According to G0W0@ωB97X-D3(BJ)//ωB97X-D3(BJ), gaseous Al(C5Me5)Me (name: methyl(pentamethylcyclopentadienyl)aluminium) (remark: not checked against measurements) has an ionization energy of occupied level 13, counted from the highest, degenerate levels grouped of 14.0 eV, an ionization energy of occupied level 14, counted from the highest, degenerate levels grouped of 14.7 eV, an ionization energy of occupied level 15, counted from the highest, degenerate levels grouped of 14.7 eV, an ionization energy of occupied level 16, counted from the highest, degenerate levels grouped of 15.4 eV, an ionization energy of occupied level 17, counted from the highest, degenerate levels grouped of 15.5 eV and an ionization energy of occupied level 18, counted from the highest, degenerate levels grouped of 17.0 eV.
According to ωB97M-V/C-PCM//B3LYP-D4, the aqueous Ge(OH)-OGeOH + HCl reaction (Ge–O cleavage, GeO cluster model) (with 3 extra water molecules treated explicitly, 1 mol L⁻¹ preassembled etchant, via an associative pathway) (remark: this method missed its lab check) has a relative free energy of the product complex (PC) at 25 °C, with the sum of the isolated reactants set to zero of -37.1 kJ mol⁻¹.